Simulation summary

| Formula | Space group | Functional | Remark | Result | experiment |
|---|---|---|---|---|---|
| Cu4 La1 Ni1 | P-6m2 | r²SCAN | metallic, and in good metals electrons carry most of the heat | electronic part of the thermal conductivity at room temperature derived from the electrical resistivity via the W–F law 34 W/(m·K); Pugh's ratio B/G 2.84; longitudinal sound velocity vL 4.57 km/s; shear sound velocity 2.24 km/s; Debye-averaged speed of sound 2.51 km/s; Debye temperature (ΘD) 302 K; minimum lattice thermal conductivity 0.82 W/(m·K) | Cu4 La1 Ni1 (Haucke compound, P6/mmm): Debye temperature = 295 K (polycrystal, calorimetric, low-temperature calorimetry) |
| Er1 Ga4 Ni1 | Cmcm | r²SCAN | - | spectral width of the hyperbolic regime 0.00 eV; mean interband ε″ (800–2500 nm) 43 | - |
| Ge2 Ni3 Rh1 | Pmc21 | r²SCAN | - | worst-axis resistivity scaling figure of merit ρ0 × λ 39.6 ×10⁻¹⁶ Ω m² | - |
| AgScS2 | R3m | r²SCAN | - | conduction-band density-of-states effective mass 2.4 mₑ; effective conduction band density of states (300 K) 9.4e+19 cm⁻³; CB1–CB2 separation 1.63 eV; effective mass of holes 0.65 mₑ; hole DOS mass mdh 1.1 mₑ; VB effective density of states at room temperature 2.8e+19 cm⁻³ | - |
| Pd2AgB | R3m | r²SCAN | - | unscreened plasma energy of the conduction electrons 5.71 eV; lowest principal unscreened plasma frequency 5.13 eV; lowest-energy plasmon 10.98 eV; plasmonic FOM (−Re ε/Im ε) at 633 nm 0.06; opaque-surface solar absorptance α_sol 40 %; visible light transmittance of a 10 nm film 27 % | - |
| double perovskite Ca2InOsO6 | - | HSE06 | - | calculated electronic band gap 2.36 eV | - |
| Cl1 Cs2 H1 S1 | P4/nmm | r2SCAN+rVV10 | - | VB1–VB2 splitting 0.00 eV | - |
| Ag1 Zn8 | C2/m | r²SCAN | - | C44 44.5 GPa; C55 48.5 GPa; C66 35.5 GPa; C15 5.5 GPa; C25 -6.6 GPa; C35 -0.1 GPa | - |
| Co1 Ga5 Mg1 | P4/mmm | r²SCAN | - | average Bader charge of Mg 1.63 e; average Bader charge of Co -0.57 e; average Bader charge of Ga -0.21 e | - |
| B2 Rh6 Si1 | Immm | r²SCAN | - | ε2^inter(0.5 eV) 109; ε2^inter(0.75 eV) 68; ε2^inter(1 eV) 47; ε2^inter(1.25 eV) 36; ε2^inter(1.5 eV) 30; ε2^inter(2 eV) 24 | - |
| HfCoCuIn | F-43m | r²SCAN | - | slope of ln(magnetic moment) vs. ln(volume) 1.09; modulus of hydrostatic compression 137 GPa | - |
| Ga3 I6 In2 Tl1 | C2/m | r2SCAN+rVV10 | - | average Bader charge of Tl 0.57 e; average Bader charge of In 0.62 e; average Bader charge of Ga 0.55 e; average Bader charge of I -0.58 e | - |
| Al1 Co3 Fe5 Nb3 | P3m1 | r²SCAN | - | Nb 4d orbital occupancy per atom 4.4; barycentre of the filled part of the Nb 4d band referenced to the Fermi energy -2.53 eV; Fe 3d orbital occupancy per atom 6.7; barycentre of the filled part of the Fe 3d band referenced to the Fermi energy -2.66 eV; Co 3d orbital occupancy per atom 7.8; barycentre of the filled part of the Co 3d band referenced to the Fermi energy -2.55 eV | - |
| Ge1 Sb2 Se1 Y4 | P2/m | r2SCAN+rVV10 | - | real part of the relative permittivity at 633 nm 6.7; imaginary part of the dielectric function at 633 nm 11 | - |
| Li3Pa3HfSe8 | R-3m | r²SCAN | - | magnetization M 0.00 μB per atom | - |
| C28H46Mn | P-1 | r2SCAN+rVV10 | - | average Bader charge of Mn 0.95 e; average Bader charge of C -0.04 e; average Bader charge of H 0.01 e | - |